Crystal  Space group  Method  Volume per atom [Å3/atom]
YAsSe  Pnma  DFT (PBE)  23